AlN [P6₃mc], ordered alloy with Mn on 1 of 8 Al sites, wurtzite, charge-neutral Al₇MnN₈ supercell, space group P3m1, (101̄0)[1̄21̄0] shear, other stress components relaxed; r2SCAN; net magnetic moment of the 16-atom cell under a shear strain of 0% 4 Bohr magnetons; net magnetic moment of the 16-atom cell under a shear strain of 1.4% 4 Bohr magnetons; net magnetic moment of the 16-atom cell under a shear strain of 3.5% 4 Bohr magnetons; net magnetic moment of the 16-atom cell under a shear strain of 7% 4 Bohr magnetons; net magnetic moment of the 16-atom cell under a shear strain of 10.5% 4 Bohr magnetons; net magnetic moment of the 16-atom cell under a shear strain of 14% 4 Bohr magnetons